Simulation summary

| Formula | Symmetry | Theory | Remark | Formation energy per atom [eV atom⁻¹] |
|---|---|---|---|---|
| orthorhombic Sc₃As₂ | Pnma | r²SCAN+D3(BJ) | doubtful: it includes the strain energy of another functional's geometry | -1.38 |
| monoclinic GaSi₂GeC₃N | Pm | rev-vdW-DF2 | - | -0.17 |